According to r2SCAN, a neutral Mn vacancy (VMn) in Mn-Co-Sn compound MnCo₂Sn [P4/mmm] (32-atom host supercell) has a mean outward NN displacement Δr around the defect of -0.004 Å and a maximum host-atom displacement Δr_max of 0.126 Å.
At the PBEsol level, a neutral Nb vacancy (VNb) in Nb-Ni-Au compound Nb₆NiAu [Pm3̄] (pure-element reservoirs, 32-atom supercell) shows an E_form of 2.29 eV.
At the LDA level, a (010) slab of vanadium cobalt nickel silicide (VCoNi₂Si₅) [Imm2] (5.7 Å thick layer) shows a work function of 4.99 eV.
According to TASK, a Sr dopant on a Ba site (SrBa) in tetragonal CoBa₂Si₂O₇ (doped with 25% strontium) has a net μ_spin per cell of 6.009 Bohr magnetons and a maximum local spin moment of 2.708 Bohr magnetons.